Calculated properties

| formula | space group | case | method | net magnetic moment μ [μB/atom] |
|---|---|---|---|---|
| Fe4PtNi | Cmmm | (001) plane strained biaxially by -1.6% | DFT-r2SCAN | 2.06 |